Computed values

At the optB88-vdW//rev-vdW-DF2 level, cyclo[CCHCHCHCHCH]_ad + O_ad → cyclo[CCCHCHCHCH]_ad + OH_ad on the (0001) surface of Ru (remark: the same calculation in rev-vdW-DF2 missed its lab check) shows an activation barrier from the separately adsorbed reactants of 1.76 eV.

At the rev-vdW-DF2 level, the Langmuir–Hinshelwood step Al(CH3)3* + MoBr4* → Al(CH3)3Br* + MoBr3* on Mo(110) (remark: this method missed its lab check; close to its periodic image, so may depend on the cell's size; only an estimate, as no saddle converged; a reactant or product has no intact minimum) shows an activation barrier from the separately adsorbed reactants of 0.27 eV.